DFT results

## Pb2CGe (space group P3m1)
DFT (PBEsol) results
remark: without LO-TO splitting
highest zone-center phonon: 468 cm⁻¹

## AlY₂Mg (space group Fm-3m)
HSE06 hybrid DFT results
theoretical band gap: 0.00 eV

## Hf6NiGe2 (space group P-62m), +0.5% uniaxial strain along [0001]
HSE06 hybrid DFT results
volume: 19.1 Å³ per atom

## PdRb₂F₂IBr (space group Pm)
DFT (PBEsol) results
theoretical band gap: 0.70 eV